Simulation summary

* tetragonal GaAlP₂ (space group P4̄m2), -1.5% uniaxial strain along [110]: GFN1-xTB (tight binding) volume 21.8 Å³/atom
* hexagonal PbGe (space group P6₃mc): DFT-PBEsol volume 31.4 Å³/atom